DFT results

formula  case  theory  remark  energy change on reactive adsorption of the gas-phase molecule (negative if exothermic) [eV]
CO2 adsorbed on α-cristobalite SiO2(101) with 2.4 OSiMe3 and 2.4 OH per nm²  coverage 0.61 per nm², reacted: C2H3O2 (with CH3 from the surface, on Si)  ωB97M-V//r2SCAN+rVV10  not checked against measurements; one of several forms of this termination; other products may be lower  -1.14
Hf(MeCp)2Me(OMe) adsorbed on bare Cu2O(111)  coverage 0.81 per nm², reacted: split into HfC13H17O (on O) and CH3 (on Cu), 1 Hf-C bond opened  HSE06-D3//r2SCAN+rVV10  not checked against measurements; other products may be lower  -3.10
AlHMe2 adsorbed on bare W(110)  coverage 0.88 per nm², reacted: split into AlCH4 (on W) and CH3 (on W), 1 Al-C bond opened  r2SCAN+rVV10  this method missed its lab check; counts from the monomer, though the vapour can be largely dimers; other products may be lower  -3.92
CF adsorbed on fluorinated monoclinic HfO2(-111), with 18.3 F per nm²  coverage 0.76 per nm², reacted: CF2 (with F from the surface, on Hf)  ωB97M-V//r2SCAN+rVV10  not checked against measurements; the surface is metastable, as it has a lower form; other products may be lower  -0.95